First-principles data

When N_i–Sc_Ga in wurtzite gallium nitride (space group P6_3mc) (charge +2, Cs symmetry, local vibrational mode: the 2nd highest of 3, in a phonon gap) is calculated with r2SCAN, the mode kinetic energy fraction on the defect N is 0.47, the fraction of the mode's kinetic energy on one N atom 1.18 Å from the defect N atom is 0.40, the squared amplitude of the normalized mass-weighted eigenvector on a Ga atom 2.02 Å from the defect N is 0.04 and the angle between the c axis and the displacement of the defect N atom is 42 degrees.